Simulation summary

## bare m-ZrO<sub>2</sub>(001) surface, ordered monolayer of the amine C10H6F17N (R-NH2 → RNH2*, R = 1H,1H,2H,2H-perfluorodecyl), packing density 1.86 molecules/nm², 1 per supercell
r2SCAN+rVV10 on rev-vdW-DF2 geometries results
remark: this kind of calculation missed its lab check; such changes were mostly too negative; the surface may rebuild to a lower form
work function shift ΔΦ on coating (vacuum-level step, excluding band bending): -0.54 eV